DFT results

[HSE06] SrZnSb2(100) surface [No. 139], 8.7 Å film: calculated smallest direct gap = 0.228 eV
[MACE-MPA-0 (machine-learned potential)] Ga5P4Sb [No. 8], neutral gallium self-interstitial, 30-atom cell, from the pure elements: defect formation enthalpy ΔH_f = 2.06 eV
[HISS] Ba2MgAu(11-20) surface [No. 160], 9.5 Å film: calculated band-gap energy = 0.00 eV
[HSE06] Cu2In2Te3S [C2]: enthalpy of formation = -0.46 eV per atom
[LDA] Cd8SSe7 [No. 156], neutral cadmium vacancy (site 8 of 8), 48-atom cell, from the pure elements (remark: doubtful: it includes the strain energy of another functional's geometry): defect formation enthalpy ΔH_f = 3.92 eV
[rev-vdW-DF2] Hf3SSe2Te3 [No. 146], two-dimensional (2D) nanosheet, 2 layers: density of states within about 0.2 eV of the Fermi energy = 0.252 states/eV per atom
[rev-vdW-DF2] CaMgP2Te6 [R3]: enthalpy of formation = -0.43 eV per atom
[HSE06] CaLaYAg(110) surface [No. 99], 12.8 Å film (remark: doubtful: it includes the strain energy of another functional's geometry): surface formation energy = 0.68 J m⁻²
[r2SCAN] MgPd3P [No. 2], neutral antisite phosphorus on the palladium sublattice (site 1 of 3), 30-atom cell: average outward relaxation of the first-neighbor shell around the defect = -0.089 Å, largest displacement of a host atom = 0.200 Å
[PBEsol+D3] GaAl2As3(11-20) surface [No. 156], 4.0 Å film (remark: doubtful: it includes the strain energy of another functional's geometry): surface formation energy = 0.82 J m⁻²
[HSE06] CaLaAsSe [R3m], (11-20) surface, 10.7 Å film: calculated smallest direct gap = 1.174 eV
[r²SCAN+rVV10] Ba2Au(100) surface [No. 140], 11.8 Å film: workfunction = 2.35 eV
[vdW-DF-C09] Mg3Zr2Ga3 [No. 47], neutral zirconium vacancy, 32-atom cell, from the pure elements (remark: doubtful: it includes the strain energy of another functional's geometry): defect formation enthalpy ΔH_f = 2.13 eV
[r2SCAN] Ag3Cu2 [No. 99]: a-axis lattice constant = 2.888 Å, unit cell dimension c = 17.95 Å
[PBEsol] rock salt SrS(001) surface [No. 225], 12.0 Å film: E_vac − E_CBM = 2.19 eV
[WC] scheelite-type KRuO4, cesium substituting for potassium, 1 in 4: density of states within about 0.4 eV of the Fermi energy = 0.575 states/eV per atom, spin polarization ratio near the Fermi energy = 48.12 %, total spin magnetic moment of the cell = 3.995 μ_B, largest local spin magnetic moment μ_spin = 0.492 μ_B
[optPBE-vdW] trirutile-type NiTa2O6, molybdenum substituting for nickel, 1 in 4: total spin magnetic moment of the cell = 8 μ_B, largest local spin magnetic moment μ_spin = 2.266 μ_B
[r2SCAN] IrCuAl2 [No. 67], tin substituting for aluminum (12-fold site), 1 in 24: density of states within about 0.4 eV of the Fermi energy = 0.135 states/eV per atom
[r2SCAN] HfWTi3C5 [No. 160], neutral antisite titanium on the hafnium sublattice, 40-atom cell: average outward relaxation of the first-neighbor shell around the defect = -0.050 Å, largest displacement of a host atom = 0.051 Å
[MACE-MPA-0 (machine-learned potential)] InGaAl3Sb5 [R3m]: shear modulus (VRH average) = 22.97 GPa, Hill-averaged Young's modulus = 59.46 GPa, elastic tensor component C11 = 83.85 GPa, elastic tensor component C12 = 32.38 GPa, elastic tensor component C13 = 27.39 GPa, elastic tensor component C33 = 91.05 GPa
[r²SCAN+rVV10] WMoS2Te2 [Pm], P substituting for Te (site 2 of 4), 1 in 8: a-axis lattice constant = 5.766 Å, lattice constant b = 3.332 Å, unit cell dimension c = 13.40 Å, doped-site bond distance d_avg, averaged over the 3 nearest neighbours = 2.421 Å, relative variation of the volume per atom = -2.663 %
[OFR2] Sc2ZnAl2 [No. 127], tin substituting for aluminum, 1 in 16 (remark: doubtful: it includes the strain energy of another functional's geometry): ΔE_sub = -0.15 eV
[MACE-MPA-0 (machine-learned potential)] LaPtAuAl5 [No. 44], strontium substituting for lanthanum, 1 in 4: ΔE_sub = 0.67 eV
[LDA] In6Ga2As5Sb3 [No. 8], tin substituting for antimony (site 2 of 3), 1 in 6 (remark: doubtful: it includes the strain energy of another functional's geometry): ΔE_sub = 0.70 eV
[r2SCAN] Au7Bi [No. 225]: density of states within about 0.4 eV of the Fermi energy = 0.313 states/eV per atom
[r2SCAN] CsBr3(010) surface [No. 62], 6.5 Å film: surface formation energy = 0.08 J m⁻²
[HSE06] TiPt3 [No. 139]: calculated band-gap energy = 0.00 eV
[PBEsol] MgHgS2(010) surface [No. 8], 8.2 Å film: calculated smallest direct gap = 1.799 eV
[r2SCAN] Ti2NbMn3 [No. 123] (remark: doubtful): a-axis lattice constant = 3.031 Å, unit cell dimension c = 9.120 Å
[r2SCAN] HfZrAsP [P-3m1], Ta substituting for Hf, 1 in 8: density of states within about 0.4 eV of the Fermi energy = 0.267 states/eV per atom
[r2SCAN] Fe2Rh6B(111) surface [No. 225], 8.9 Å film: surface formation energy = 2.16 J m⁻²
[r2SCAN] ZnCN2(110) surface [No. 122], 6.2 Å film (remark: doubtful: the cells may differ in a second way, such as a distortion that only some of them made, so their differences needn't come from the stated change): E_vac − E_CBM = 2.50 eV